DFT results

| formula | case | method | remark | result |
|---|---|---|---|---|
| amorphous In-Zn oxide (In:Zn = 2:1) | O atom (bonded to 2 In and 2 Zn; 2.87 Å from the defect) at an O vacancy with one H 2.7 Å away (charge -1; as H on metal; the missing O was bonded to 3 In and 1 Zn; the metals nearest to the vacant site are In at 1.5 Å, In at 2.1 Å, Zn at 2.2 Å, In at 2.4 Å and In at 3.7 Å) | LAK on r2SCAN geometries | such values missed their lab check; a learned potential made the glass; it may ionize in a larger cell; metals trap two of the electrons, and in HSE06 such forms are almost never as stable as charge +1; the sign means little, as η is near 1 | ¹⁷O quadrupolar coupling constant C_Q 2.37 MHz |
| gas-phase dissociation La(NHMe)3⁻ → La(NHMe)2⁻ + NHMe | - | ωB97M-V//ωB97X-D3(BJ) | not checked against measurements | ΔE_diss(0 K) 3.18 eV |